First-principles data

BEEF-vdW run on monoclinic Li2ScMnSe4 (P2/m, No. 10), Bi substituting for Se (Bi_Se) (next to 3 Li, 2 Mn and 1 Sc), 1 in 16 (remark: doubtful: it includes the strain energy of another functional's geometry) finished: ΔE_sub = 2.12 eV
r²SCAN-L run on rhombohedral Y2Ga2Se (R-3m, No. 166), (11-20) surface plane, 8.2 Å film finished: DOS within ~0.2 eV of E_F = 0.493 states/eV per atom
AM05 run on MgLaAu4Zn2 (R-3m), Mn substituting for Mg, 1 in 4 (remark: doubtful: it includes the strain energy of another functional's geometry) finished: ΔE_sub = 1.33 eV
PET-OMat-S (machine-learned potential) run on TaNiGa (I4mm) finished: ΔH_f = -0.28 eV atom⁻¹